Simulation summary

crystal, space group, case, method, remark, result
MgO2, Pa-3, "+3% [001] uniaxial strain, lateral dimensions fixed", MACE-MPA-0 (machine-learned potential), -, strain-induced change in total energy 5.126 meV atom⁻¹; uniaxial normal stress (compression negative) 5.428 GPa
CaNi2As2, I4/mmm, -, DFT (r2SCAN), -, cell volume per atom 16.3 Å3/atom
Ag2TlGaSSe3, P1, -, r²SCAN+D3(BJ)-ATM+SOC, -, heat of formation -0.40 eV/atom
Hf3MoCN3, Pm-3m, -, MACE-MPA-0 (machine-learned potential), without LO-TO splitting, highest optical phonon frequency at Γ 490 cm^-1